First-principles data

- Ba3MnSb2O6(10-10) surface (space group P-3m1, #164), 15.0 Å slab: HSE06 hybrid DFT (remark: doubtful: it includes the strain energy of another functional's geometry) surface energy σ 0.60 J/m^2
- Pt (space group Fm-3m), (311) surface, 9.5 Å film: WC (remark: doubtful: it includes the strain energy of another functional's geometry) surface energy σ 2.17 J/m^2 [observed: Pt (Fm-3m): mean surface energy 2.28 J/m² (at the melting point)]
- AuAg5Zn6 (space group C2/m), (100) surface, 20.3 Å film: PET-MAD-S 1.6 (machine-learned potential) (remark: doubtful) surface energy σ 0.93 J/m^2
- cadmium germanium nitride(110) surface (space group I-42d, #122), 3.5 Å slab: vdW-DF-C09 (remark: doubtful: it includes the strain energy of another functional's geometry) surface energy σ 1.70 J/m^2
- intermetallic Ir4Rh(110) surface (space group I4/m, #87), 8.5 Å slab: DFT (PBEsol) surface energy σ 3.60 J/m^2
- Ag2MnCr2S6 (silver manganese chromium sulfide) (space group C2/m, #12), (010) facet, 10.2 Å slab: DFT-LDA (remark: doubtful: it includes the strain energy of another functional's geometry) surface energy σ 0.85 J/m^2
- BaZnGa (space group Pnma), (010) surface, 9.7 Å film: r²SCAN+D4+SOC (remark: doubtful: it includes the strain energy of another functional's geometry) surface energy σ 0.57 J/m^2
- Y3ZnGa3Ge2 (space group P-62m), (10-10) surface, 18.3 Å film: HSE06 hybrid DFT (remark: doubtful: it includes the strain energy of another functional's geometry) surface energy σ 1.04 J/m^2
- aluminum antimonide(100) surface (space group P42/mnm, #136), 11.2 Å slab: HSE06 hybrid DFT (remark: doubtful: it includes the strain energy of another functional's geometry) surface energy σ 0.44 J/m^2
- YTaN2O(100) surface (space group Pnma, #62), 8.5 Å slab: r2SCAN meta-GGA surface energy σ 1.78 J/m^2
- intermetallic TiAu3Zn2(110) surface (space group P4/mmm, #123), 6.5 Å slab: HSE06 hybrid DFT (remark: doubtful: it includes the strain energy of another functional's geometry) surface energy σ 1.07 J/m^2
- intermetallic YScIr(001) surface (space group Pnma, #62), 8.6 Å slab: HSEsol (remark: doubtful: it includes the strain energy of another functional's geometry) surface energy σ 1.24 J/m^2